| Compound | Space group | Case | Functional | Result |
|---|---|---|---|---|
| CsZnInTe3 | C2/c | temperature: 300 | Boltzmann equation in r2SCAN | average κL at 300 K (BTE, r2SCAN) 0.34 W m⁻¹ K⁻¹; smallest eigenvalue of the κL tensor at 300 K (r2SCAN-BTE) 0.20 W m⁻¹ K⁻¹; κL,max/κL,min at 300 K (r2SCAN, BTE) 2.02; mean phonon Γ/ω (r2SCAN, 300 K) 8.0 %; relative coherence contribution to the lattice thermal conductivity at 300 K (r2SCAN) 43 % |
| Cs2ZnO2 | Ibam | temperature: 900, bands: hse06, carriers: electrons, doping: 19 | r2SCAN's bands fitted to HSE06's (with spin-orbit coupling) | HSE06+SOC band gap of the bands used 3.60 eV |
| K3W2O7 | I4/mmm | - | r2SCAN+rVV10, for the best-conducting or the mean polarisation | first plasmon energy Ep (best-conducting or mean polarisation) 1.72 eV |
| KBa2CrO4(PO4) | R3m | - | HSE06 hybrid DFT | enthalpy of formation -2.52 eV per atom |